Calculated properties

hydroxylated (101) surface of α-cristobalite SiO2, 4.9 OH nm⁻², all single silanols, reaction O-HfCl3* + MeOH → O-HfCl2(OMe)* + HCl (co-reactant's ligand exchange; following O-H* + HfCl4 → O-HfCl3* + HCl; the grafted Hf is bonded to one O and one OH of the surface), 1.63 nm² surface cell by ωB97M-V//r2SCAN+rVV10 (remark: not checked against measurements) => adsorption energy before reaction (negative if bound) -1.20 eV, reaction energy (from the separated reactants to the separated products) 0.17 eV, reaction energy (from the separated reactants to the separated products, at the best site found) 0.03 eV, reaction energy (from the separated reactants to the adsorbed products, before desorption) -0.11 eV, desorption energy of the gaseous product 0.27 eV